Q: What does MACE-MPA-0 (machine-learned potential) give for tetragonal MgMnCu2N (space group No. 123) (remark: not the ground state)?
A: The compression modulus is 111 GPa.

Task: estimate the PET-OMat-S (machine-learned potential) result for monoclinic TaWV2C4 (space group No. 12) (cell parameters taken from ZrWV2C4).
Answer: compression modulus 253 GPa

Q: What does DFT (LDA) give for tetragonal LaMnNP (space group No. 129) (remark: doubtful)?
A: The compression modulus is 186 GPa.

Q: What does DFT-r2SCAN give for tetragonal Pb5S4Se (space group No. 87)?
A: The compression modulus is 56 GPa.

Q: What does DFT-r2SCAN give for Zr2CoPtCu2In2 (space group P-4m2)?
A: The compression modulus is 139 GPa.

Q: What does DFT-HSE06 give for tetragonal Nb2In (space group No. 139)?
A: The compression modulus is 144 GPa.

Task: estimate the DFT-r2SCAN result for Pd3CuO (space group Pm-3m).
Answer: compression modulus 155 GPa

Q: What does optB88-vdW give for RbHgBr3 (space group Pm-3m)?
A: The compression modulus is 31 GPa.

Q: What does DFT-r2SCAN give for monoclinic NiSn (space group No. 12)?
A: The compression modulus is 129 GPa.

Task: estimate the PET-MAD-S 1.6 (machine-learned potential) result for tetragonal AgBGeS4 (space group No. 82).
Answer: compression modulus 54 GPa

Q: What does MACE-MPA-0 (machine-learned potential) give for MnRuSi4 (space group P4/mmm)?
A: The compression modulus is 183 GPa.

Task: estimate the PET-OMAD-S (machine-learned potential) result for Al6N5As (space group R3).
Answer: compression modulus 158 GPa

Q: What does DFT-PBEsol give for orthorhombic Zn3SeTe2 (space group No. 21)?
A: The compression modulus is 61 GPa.

Q: What does DFT (LDA) give for tetragonal CoAg (space group No. 129)?
A: The compression modulus is 171 GPa.

Task: estimate the PET-OMAD-S (machine-learned potential) result for tetragonal MgPd6In (space group No. 123).
Answer: compression modulus 151 GPa

Q: What does PET-OMat-S (machine-learned potential) give for Mn6In2N (space group P4/mmm)?
A: The compression modulus is 46 GPa.

Q: What does r²SCAN+rVV10 give for orthorhombic Nb2WReSe8 (space group No. 25)?
A: The compression modulus is 48 GPa.

Q: What does DFT-PBEsol give for trigonal Ga3PAsSb (space group No. 156)?
A: The compression modulus is 65 GPa.

Q: What does EAM (force field) give for rhombohedral Fe3Co2Al3 (space group No. 160)?
A: The compression modulus is 133 GPa.

Q: What does Stillinger-Weber (force field) give for triclinic HgZn2Cd2STe4 (space group No. 1) (P1 ordering, 56% unlike pairs)?
A: The compression modulus is 54 GPa.

Q: What does PET-OMAD-S (machine-learned potential) give for rhombohedral Zn2Cd3S3Te2 (space group No. 160)?
A: The compression modulus is 54 GPa.

Task: estimate the DFT-r2SCAN result for tetragonal Zr4NbC4 (space group No. 87).
Answer: compression modulus 197 GPa

Task: estimate the DFT-PBEsol result for trigonal Pd2AuCoSn4 (space group No. 164).
Answer: compression modulus 118 GPa

Task: estimate the SevenNet-l3i5 (machine-learned potential) result for rhombohedral InGa6Sb3As4 (space group No. 160).
Answer: compression modulus 46 GPa